Simulation summary

formula & symmetry & theory & result \\
\hline
V$_4$CoAg & P4/mmm, tetragonal & DFT-r2SCAN & density 7.689 g/cm³; mean distance to the nearest neighbour 2.536 Å; lattice constant a 2.577 Å; lattice constant c 12.05 Å; mean distance from the V site to its first shell of neighbours 2.704 Å \\
ZrNbGaC & P-6m2 & DFT-r2SCAN & density 7.091 g/cm³; mean distance to the nearest neighbour 2.397 Å; lattice constant a 3.218 Å; lattice constant c 13.88 Å; mean distance from the Ga site to its 12 nearest neighbours 3.054 Å \\